DFT results

| Compound | Case | Functional | Remark | Result |
|---|---|---|---|---|
| hydroxyl-terminated α-Al2O3(0001) (15.3 μ-OH/nm²) | band of the symmetric Mo-F stretch of F bonded to Mo (mixed with the bend of OH bonded to two Al; one mode per cell) at the reacting site after the step O-H* + O-MoF5* → (O)2MoF4* + HF (earlier: MoF6 binds at O-H and loses F as HF), 1.4 nm² surface cell | PBEsol | the product may have lower forms | d_avg of the bonds involved in the stretching mode 1.881 angstrom |
| α-quartz SiO2(0001) with 9.7 geminal silanols per nm² | band of the Si-O stretch of OH bonded to Si (mixed with the motion of the slab's own bonds; the lower in wavenumber of 2 such; one mode per cell), 1.4 nm² surface cell | rev-vdW-DF2 | - | d_avg of the bonds involved in the stretching mode 1.650 angstrom |
| β-phase Si3N4 (0001) surface with areal densities of 6.0 NH2/nm² and 6.0 NH/nm² | band of the N-H stretch of weakly hydrogen-bonded NH bonded to two Si (2 modes per cell) at the reacting site before the step N-H* + MoCl5 → N-MoCl4* + HCl, 1.5 nm² surface cell | r2SCAN+rVV10 | - | d_avg of the bonds involved in the stretching mode 1.021 angstrom; Cartesian force constant of the bonded pair projected onto the bond axis 38.1 eV/Å²; H-bond length d(H···N) 2.24 angstrom |
| clean Si(001)-2×1 | band of the Si-H stretch of SiH bonded to two Cl and Ge (one mode per cell) at the reacting site after the step SiH2Cl2(g) → SiHCl2* + H* (at neighbouring atoms of two dimers in one row (bare Ge and bare Ge)), 2.4 nm² cell | PBEsol | the product may have lower forms | d_avg of the bonds involved in the stretching mode 1.494 angstrom |
| hydroxyl-terminated monoclinic HfO2(-111) with 2.3 terminal and 2.3 bridged OH per nm² | band of the S-C stretch of CH2 bonded to C and S (mixed with the rock of CH3 bonded to C; skeletal bend at Hf bonded to six O and S; one mode per cell) at the reacting site after the step OH* + EtSH → SEt* + H2O, 1.3 nm² surface cell | PBEsol | the product may have lower forms | d_avg of the bonds involved in the stretching mode 1.826 angstrom |
| AlN(10-10) surface with each top-layer Al capped by one NH2 and each top-layer N by one H | band of the symmetric C-H stretch of CH3 bonded to N (one mode per cell) at the reacting site after the step N-H* + Hf(NEtMe)4 → N-Hf(NEtMe)3* + HNEtMe, 0.9 nm² surface cell | r2SCAN+rVV10 | the product may have lower forms | d_avg of the bonds involved in the stretching mode 1.105 angstrom |
| hydroxylated MgO(111), with 13.1 bridging OH per nm² | band of the antisymmetric C-H stretch of CH3 bonded to Si (6 modes per cell) at the reacting site after the step O-H* + SiMe3(NMe2) → O-SiMe3* + HNMe2, 0.9 nm² cell | r2SCAN+rVV10 | the product may have lower forms | d_avg of the bonds involved in the stretching mode 1.096 angstrom; Cartesian force constant of the bonded pair projected onto the bond axis 29.6 eV/Å² |
| Ge(100)-2×1 saturated with one OH and one H per dimer (OH groups aligned on one side of the row) | band of the O-H stretch of OH bonded to Ge (one mode per cell) at the reacting site after the step O-H* + SiMe3(NMe2) → O-SiMe3* + HNMe2, 1.3 nm² surface cell | PBEsol | the product may have lower forms | d_avg of the bonds involved in the stretching mode 0.974 angstrom |